Calculated properties

| Formula | Symmetry | Case | Theory | Remark | Result |
|---|---|---|---|---|---|
| TaNiGe | Pnma | r2SCAN structure, axes b < a < c | r2SCAN | - | ρ₀λ product along a (constant mean free path approximation) 13.9 ×10⁻¹⁶ Ω m²; ρ₀λ product along b (constant mean free path approximation) 23.7 ×10⁻¹⁶ Ω m²; ρ₀λ product along c (constant mean free path approximation) 23.8 ×10⁻¹⁶ Ω m²; constant-mean-free-path ρλ (harmonic mean over the three principal axes) 19.2 ×10⁻¹⁶ Ω m² |
| AlN(10-10), with one F on each top Al and one H on each top N, after replacing 3.2 N per nm² by 3 F each | - | reaction N(surface) + 3 HF(g) → 3 F(surface) + NH3(g), 0.93 nm² surface cell | rev-vdW-DF2//r2SCAN+rVV10 | not checked against measurements; a rebuilt layer, which a real surface needn't reach | cumulative average reaction energy up to this coverage, starting from zero -2.41 eV; average ΔE of reaction over the coverage range from 2.2 per nm² to the present coverage -2.79 eV |
| α-cristobalite SiO2(101) with 4.9 single silanols per nm² | - | Cl atom (in C2H5Cl3Ta; bonded to Ta; accepting an H bond from O; one of 3 alike) of the adsorbed product of the step O-TaCl4* + BEt3 → O-TaEtCl3* + BEt2Cl (earlier: TaCl5 binds at O-H and loses Cl as HCl), coverage 0.61 per nm² | HSE06 ΔSCF on r2SCAN+rVV10 geometries | not checked against measurements; the product may have lower forms | Cl 2p3/2 binding energy minus the mean 2p3/2 binding energy of the inequivalent Cl atoms bonded to Ta in gaseous TaCl$_5$ -1.04 eV |
| low-density amorphous InGaZnO$_4$ (4.75 g/cm³) | - | O atom (bonded to 2 Ga and 1 Zn; 2.91 Å from the defect) at an O vacancy holding one H (charge -1; as H on metal; the missing O was bonded to 2 In and 1 Ga; nearest metals Ga at 1.7 Å, In at 1.9 Å, Ga at 3.3 Å, Zn at 3.6 Å and In at 3.7 Å) | r2SCAN | not checked against measurements; a learned potential made the glass; it may ionize in a larger cell; metals trap two of the electrons, and in HSE06 such forms are almost never as stable as charge +1; without the cell's charged background, about 0.2 eV higher per unit of positive charge; with the core hole its sign may differ | O 1s binding energy shift without final-state effects, relative to the O average in the defect-free film -0.05 eV; initial-state O 1s core-level shift (CLS) from the same atom's binding energy in the pristine structure 0.09 eV |
| CH$_3$NCH$_2$* → CH$_2$NCH$_2$* + H* on Al/Co-terminated CoAl(110) | - | - | optB88-vdW//rev-vdW-DF2 | the same calculation in rev-vdW-DF2 missed its lab check | E$_{TS}$ − E$_{IS}$, with the adsorbed reactant as initial state 0.76 eV; E$_a$,app (from the gas-phase reactant) -1.12 eV |
| gas-phase reaction TiCl4(NH2Me) → TiCl4 + MeNH2 | - | - | PBE0-D3(BJ) | - | Ti-N bond distance to the departing ligand in the reactant complex 2.279 angstrom; sum of Wiberg-Mayer bond orders to the leaving ligand 0.33; relaxed stretching force constant of the bond being broken 83 N/m; net Bader charge on the leaving group in the reactant 0.11 e; electronic dissociation energy with fragments kept at their geometries in the reactant 131 kJ/mol |
| hydroxylated wurtzite ZnO(0001), with 5.6 bridging OH per nm² | - | reaction O-ZnEt* + H2O → O-Zn(OH)* + C2H6 (co-reactant's ligand exchange; following O-H* + ZnEt2 → O-ZnEt* + C2H6; the grafted Zn is bonded to one O and one OH of the surface), 1.08 nm² cell | transition-state theory on RPBE//r2SCAN+rVV10 | r2SCAN+rVV10 missed its lab check on barriers; the barrier may be largely the molecule's release from another site; the polar slab has an unscreened field | log10 r (r in s⁻¹ per free site), from the gas phase at 1 Torr and 200 °C -4.8; log10 r (r in s⁻¹ per free site), from the gas phase at 1 Torr and 300 °C -3.9; log10 r (r in s⁻¹ per free site), from the gas phase at 1 Torr and 400 °C -3.2; log10(k/s⁻¹) from the adsorbed state at 100 °C -3.3; log10(k/s⁻¹) from the adsorbed state at 200 °C 0.0; log10(k/s⁻¹) from the adsorbed state at 300 °C 2.2 |
| gas-phase reaction TeH(SMe) → Te + MeSH | - | - | r2SCAN-D4//PBE0-D3(BJ) | not checked against measurements; the saddle lies below the separated products; the products need a change of spin | Δ‡H at 298 K (one step) 111.8 kJ/mol |
| cubic Au (gold) | Fm$\bar{3}$m | migration of the Mn$_{Au}$–V$_{Au}$ pair, path: the lowest for long-range travel | PBEsol | - | diffusion barrier 0.83 eV |
| gaseous CoCl2(NH3) | - | name: amminedichlorocobalt | ωB97M-V//ωB97X-D3(BJ) | not checked against measurements; an electronic state is unsure | vertical detachment energy of the anion (weakly bound fragments) 2.82 eV |
| monoclinic ordered Sc$_{0.125}$Al$_{0.875}$N | Cm | interstitial P, atomically ordered alloy | r2SCAN | the spin is unsure; a lower state may be missing | unpaired electron number in the q = +3 state 0.0; unpaired electron number in the q = +1 state 0.0; unpaired electron number in the q = 0 state 1; unpaired electron number in the q = -1 state 0.0 |
| D513 Cu2Al3(11-20) with a flat, clean surface | - | surface cell area 142 Å² | PBEsol + Boltzmann transport | the same calculation in r2SCAN missed its lab check on pure metals | complement of the specularity parameter, 1 - p (0 for specular scattering) 0.276; resistivity increase due to surface scattering times film thickness, per surface, for thick films, averaged over the direction of current flow 7.44 μΩ cm nm; surface-scattering contribution to the resistivity–thickness product per surface, thick-film limit, current along [0001] 10.30 μΩ cm nm; surface-scattering contribution to the resistivity–thickness product per surface, thick-film limit, current along [1$\bar{1}$00] 4.53 μΩ cm nm; complement of the specularity parameter, 1 - p, before structural relaxation (0 for specular scattering) 0.258; surface-scattering contribution to the resistivity–thickness product per surface, thick-film limit, for fully diffuse scattering (p = 0) 26.91 μΩ cm nm |
| CoCp(CO)2 adsorbed on a free sheet of graphene | - | molecular adsorption, coverage 0.77 nm⁻² | r2SCAN+rVV10 | - | closest-contact distance between adsorbate H and surface C atoms not bonded to each other 2.81 angstrom; largest change in Co-C bond length on adsorption 0.030 angstrom; maximum change in C–C bond length upon adsorption 0.016 angstrom |
| scission of surface-bound Ti(HBr)NBr$_2$ into surface-bound TiNBr$_2$ and HBr on the N/Ti termination of TiN(100) | - | - | harmonic transition-state theory on optB88-vdW//rev-vdW-DF2 | the same calculation in rev-vdW-DF2 missed its lab check on barriers; a bond is so stretched that an adsorbate may be little more than its pieces; freeing the products takes more than this barrier; a reactant or product has no intact minimum | base-10 logarithm of the forward reaction rate constant in s⁻¹ at 200 °C 12.1; base-10 logarithm of the forward reaction rate constant in s⁻¹ at 300 °C 12.1; base-10 logarithm of the forward reaction rate constant in s⁻¹ at 400 °C 12.2 |
| amorphous HfO$_2$ with 6.7 OH groups/nm² | - | C atom (bonded to 3 F and C) of intact adsorbed CF3COOH, adsorbed at a surface density of 0.84 × 10¹⁴ per cm² | r2SCAN+rVV10 | one small patch, and a learned potential made the glass; at best metastable, as a reacted form is lower; a bond of the surface opens | interatomic distance between bonded C and F atoms 1.34 angstrom; C-C bond distance 1.54 angstrom; height along the surface normal, measured from the adsorbate-free slab's topmost heavy atom 0.6 angstrom |
| gas-phase ion-pair formation e⁻ + Si(OH)2(OMe)2 → Si(OH)(OMe)2⁺ + OH⁻ + e⁻ | - | - | r2SCAN-D4//ωB97X-D3(BJ) | not checked against measurements | 0 K thermochemical threshold energy 10.41 eV |
| c-elemental silicon | - | interstitial Fe neighboring In on a lattice site, charge +1, spin 2, about Cs symmetry, nucleus: Si with 4 Si at 2.35 to 2.40 Å and 1 Fe at 2.74 Å, 2.74 Å from the atom with the most spin, mean of 2 alike | HSE06 | the isotropic part lacks core polarization | isotropic part of the ²⁹Si hyperfine tensor -4.75 MHz; axial spin-dipolar term b of the ²⁹Si A-tensor (A∥ = a$_{iso}$ + 2b) -0.81 MHz |
| bare (0001) face of ruthenium | - | reaction [C4H10O3P]H* + Hf(MeCp)2Me(OMe) → [C4H10O3P]Hf(MeCp)2(OMe)* + CH4 (Hf(MeCp)2Me(OMe) = methoxo(methyl)bis(methylcyclopentadienyl)hafnium) at a full inhibitor layer of butylphosphonic acid (bound by BuPO3H2 → PC4H10O3* + ½ H2; 5.7 per nm²), 1.57 nm² supercell | r2SCAN+rVV10 | not checked against measurements; from a constrained structure, not a true saddle; its electronic state is in doubt; the reference layer relaxed to a lower form | apparent activation energy relative to the separated reactants 6.19 eV; activation barrier relative to the adsorbed state 6.86 eV |
| W2 cluster adsorbed on monolayer WSe$_2$ | - | energetically best arrangement flat on the substrate | r2SCAN+rVV10 | - | r$_{min}$(W-W) within the cluster 2.13 angstrom; shortest distance to a surface Se atom 2.64 angstrom; cluster charge by Bader (QTAIM) partitioning 0.43 e; total Hirshfeld spin moment of the cluster 0.1 μB; cluster–support adhesion energy, E$_{adh}$ (gas-phase cluster fixed in the adsorbed geometry as reference, positive for binding) 1.61 eV |
| gas-phase reaction CHCF → CCF + H | - | - | ωB97M(2)//PBE0-D3(BJ) | - | heat of reaction, ΔH, at 298 K 567.4 kJ/mol |
| polar Pca2_1 HfO$_2$(001) slab between the Ti faces of two TiN(111) electrodes shorted together | - | NaCl-type TiN strained onto a film of 6 cation planes, sharp-interface monodomain model, polarization relative to the cubic CaF₂-type structure | spin-polarized r2SCAN+rVV10 on geometries relaxed without spin | the same calculation in r2SCAN+rVV10 missed its lab check; the film is so thin that its interfaces distort its middle; includes any change in the interface's bonding | ΔΦ$_B$ for electrons (P away from electrode − P toward electrode) -0.08 eV |
| the reaction Zn(C2H5)(dmap)* → Zn(dmap)* + C2H5* on Ni(111) | - | dmap: 1-dimethylamino-2-propoxide | harmonic transition-state theory on r2SCAN+rVV10//rev-vdW-DF2 | the same calculation in rev-vdW-DF2 missed its lab check on barriers | base-10 logarithm of the forward reaction rate constant in s⁻¹ at 200 °C 10.4; base-10 logarithm of the forward reaction rate constant in s⁻¹ at 300 °C 10.7; base-10 logarithm of the forward reaction rate constant in s⁻¹ at 400 °C 10.9; log10(k$_{rev}$/s⁻¹) at 300 °C, per site at unit coverages 7.6; log10 of the reaction probability per gas-surface collision at 300 °C 0.0 |
| Ga-Zn-O in the amorphous phase (Ga:Zn at. ratio 1:5) | - | O atom (neighbours Zn at 1.93 Å (which has 3 O), Zn at 2.03 Å (4 O), Zn at 2.07 Å (3 O), Zn at 2.14 Å (4 O); 3.1 Å from the defect) at an O vacancy holding one H (charge 0; as H on metal; the missing O was bonded to 4 Zn; nearest metals Zn at 1.7 Å, Zn at 2.1 Å, Zn at 2.2 Å, Zn at 2.7 Å and Ga at 3.2 Å) | r2SCAN | a learned potential made the glass; it may ionize in a larger cell; this form is never the stable one in HSE06 | atomic s spin population ρ$_s$ in the PAW sphere 0.013 electrons; p-electron spin moment of the atom within its PAW sphere 0.031 electrons |
| amorphous Si$_{40}$O$_{40}$N$_{18}$C$_{10}$H$_{14}$ cell representing SiOCN with 11 at.% H | - | reaction Si-C + H2 → Si-H + H-C of one molecule with one Si-C bond, at one 1.99 Å bond picked for a low transition state, with the attacked Si bonded to 2 O, 1 N and 1 C, and the leaving C to 4 Si at angles of 101°, 109° and 119° to the bond | PBE0-D3(BJ) on r2SCAN+rVV10 geometries | not checked against measurements; the glass is a bond-switching model | E(pre-reaction complex) − E(empty glass) − E(free molecule) -0.16 eV |